Computed values

| Formula | Space group | Theory | Remark | Result |
|---|---|---|---|---|
| Ga$_{3}$AlAs$_{4}$ | #156 | optB86b-vdW | - | average volume per atom 23.2 Å³/atom |
| TaAg$_{2}$In | #99 | MS1 | - | density of states N(E) averaged over approximately E$_{F}$ ± 0.2 eV 0.378 states/eV per atom; Fermi velocity averaged over the Fermi surface 5.668 10⁵ m/s |
| Sn$_{3}$Ge$_{5}$ | #215 | r2SCAN meta-GGA | - | average volume per atom 27.3 Å³/atom |
| Ge$_{4}$S$_{2}$SeTe | #99 | v2-sregTM | - | CBM effective mass 0.24 m0 |
| MgGaAlSe$_{2}$STe | #1 | LAK | - | calculated E$_{g}$ 2.55 eV |
| BaRu$_{2}$Sb$_{2}$ | #139 | PET-OMat-S (machine-learned potential) | without LO-TO splitting | highest optical phonon frequency at Γ 230 1/cm |
| Na$_{2}$ScSbS$_{4}$ | #10 | r2SCAN meta-GGA | - | lowest zone-center optical phonon frequency (negative if imaginary) 60.27 1/cm; average electronic part of the relative permittivity 7.122; direction-averaged n(0) 2.669 |
| Sc$_{6}$AlN$_{7}$ | #139 | PET-OMAD-S (machine-learned potential) | - | bulk modulus B$_{0}$ 195 GPa |